* Bi2CuO4 in I4cm: r²SCAN mean spins with what they induce (Cu) 0.89 μB